r2SCAN gives PuZnPd in Imma, No. 74 (remark: doubtful: it includes the strain energy of another functional's geometry) a formation energy of -0.5 eV per atom.